Simulation summary

Task: estimate the DFT-PBE result for rock-salt ScSb (space group Fm-3m).
Answer: density of electronic states g(E) within roughly 0.2 eV on either side of the Fermi level 0.181 states/eV per atom and ⟨v_F⟩ 7.012 10⁵ m/s

Q: What does DFT-PBEsol give for hexagonal ordered Ta0.2Nb0.8N (space group P-6m2) ((11-20) biaxial strain, ε = +1.2%)?
A: The density of electronic states g(E) within roughly 0.2 eV on either side of the Fermi level is 0.091 states/eV per atom, the strain energy E_s is 6.786 meV per atom and the avg. in-plane stress (+ = tension) is 8.807 GPa.

Q: What does LAK give for Ti4Si3Ge (space group Fmmm) (+2.4% uniaxial strain along [001])?
A: The density of electronic states g(E) within roughly 0.2 eV on either side of the Fermi level is 0.546 states/eV per atom.

Task: estimate the PBE+D3(BJ) result for hexagonal VTaSe4 (space group P-6m2) ((0001) biaxial strain, ε = -1%).
Answer: density of electronic states g(E) within roughly 0.2 eV on either side of the Fermi level 0.583 states/eV per atom, spin polarisation of the electronic states near the Fermi level -14.74 %, highest spin moment of any atom 0.905 μ_B, strain energy E_s 2.659 meV per atom and avg. in-plane stress (+ = tension) -2.001 GPa